DFT results

r²SCAN gives SrCaPd2P2 in #164 an avg. Bader charge (Sr) of 1.43 e, an avg. Bader charge (Ca) of 1.46 e, an avg. Bader charge (Pd) of -0.56 e and an avg. Bader charge (P) of -0.88 e. r²SCAN predicts that Pt3ZnB in C2/m has a CIELAB lightness L* of 80, a redness (a*) of 1, a yellowness (b*) of 5 and a C* of 6. r²SCAN gives Cu2IrGa in #123 (remark: metallic, and in good metals electrons carry most of the heat) a Pugh ratio (K/G) of 2.43, a longitudinal wave velocity of 4.97 km s⁻¹, a speed of sound (transverse waves) of 2.57 km s⁻¹, an average sound speed v_avg of 2.87 km s⁻¹, a θ_Debye of 366 K and an amorphous limit of the lattice thermal conductivity of 1.0 W m-1 K-1. r²SCAN+U predicts that Sr2CuPtO6 in #87 has an avg. Bader charge (Sr) of 1.64 e, an avg. Bader charge (Cu) of 1.28 e, an avg. Bader charge (Pt) of 1.91 e and an avg. Bader charge (O) of -1.08 e. r²SCAN gives Ag5In2F12 in #12 an elastic stiffness C44 of 4.7 GPa, an elastic stiffness C55 of 18.9 GPa, an elastic stiffness C66 of 9.8 GPa, an elastic stiffness C15 of 12.8 GPa, an elastic stiffness C25 of 19.0 GPa and an elastic stiffness C35 of 25.9 GPa. r²SCAN predicts that Ce2YNi2Si2 in #166 has a ρλ product along the least favorable axis of 32.0 ×10⁻¹⁶ Ω m² and a spin polarisation of the current of 11 %. r²SCAN predicts that Hf5Sn3Ge in #193 has an absorption cross section per unit volume of a small sphere in water from 400 to 700 nm of 12 μm²/μm³ and an absorption cross section per unit volume of a small sphere in water from 700 to 1350 nm of 5.2 μm²/μm³. r²SCAN+rVV10 gives K2LiNpSe4 in #10 a minimum neptunium–selenium bond distance d_min of 2.65 Å, a minimum lithium–selenium bond distance d_min of 2.79 Å and a minimum potassium–selenium bond distance d_min of 3.20 Å. r²SCAN predicts that LaCuF5 in #15 has a theoretical density of 4.37 g cm⁻³. r²SCAN shifted to the HSE06 gap predicts that KSmPdO3 in #12 has a long-wavelength refractive index of 2.14, an electronic part of the relative permittivity (ε_el) of 4.59, an optical constant n at 589 nm of 2.24, a birefringence Δn at long wavelengths of 0.299, an optical birefringence at 589 nm of 0.392 and a direct absorption onset at α = 1 μm⁻¹ of 3.02 eV. r²SCAN predicts that Ba2MnS3F2 in #62 has an elastic stiffness C44 of 9.1 GPa, an elastic stiffness C55 of 20.1 GPa and an elastic stiffness C66 of 3.6 GPa. HSE predicts that W2(PO4)3 in #14 has a computed minimum direct energy gap of 1.41 eV.